rhombohedral SnCa2GeO6 in R3 | r2SCAN | magnetic moment: 0.00 μB/atom
orthorhombic FeBiCs4O6 in Pmmn | r2SCAN+U | magnetic moment: 0.00 μB/atom
rhombohedral Al6Zn8Cu3Ca2 in R-3m | PBEsol | magnetic moment: 0.00 μB/atom
rhombohedral TmTlS2 in R-3m | r2SCAN+rVV10 (remark: 4f moments left out) | magnetic moment: 0.00 μB/atom
rhombohedral TiMgBi2O6 in R3 | HSEsol | magnetic moment: 0.00 μB/atom
CdI2-type TiCl2 in P-3m1 | r2SCAN+rVV10 (remark: the magnetic order is undecided) | magnetic moment: 0.00 μB/atom
BaNd2CuO5 in Pnma | r2SCAN+U (remark: 4f moments left out) | magnetic moment: 0.00 μB/atom
rhombohedral Rh3CrCo2S8 in R-3m | r2SCAN+rVV10 (remark: the magnetic order is undecided) | magnetic moment: 0.21 μB/atom
rhombohedral PtOs3SrSb12 in R-3 | r2SCAN | magnetic moment: 0.00 μB/atom
orthorhombic CuSbTeSe in Pnma | r2SCAN+rVV10 | magnetic moment: 0.00 μB/atom
orthorhombic Ta3PbTlTeO10F2 in P2_12_12_1 | r2SCAN | magnetic moment: 0.00 μB/atom
cubic ReC in Pm-3m | r2SCAN | magnetic moment: 0.00 μB/atom
tetragonal LaSb2Te5 in P4/nmm | optB86b-vdW | magnetic moment: 0.00 μB/atom
Dy6WO12 in R-3 | r2SCAN (remark: 4f moments left out) | magnetic moment: 0.00 μB/atom
CoAl6Si2 in P-62m | r2SCAN | magnetic moment: 0.00 μB/atom
rhombohedral MnNiF6 in R-3 | r2SCAN+U | magnetic moment: 0.62 μB/atom [expt.: saturation moment per atom = 0.569 μB (LiSbF6 type, 4.2 K, magnetization vs 1/H)]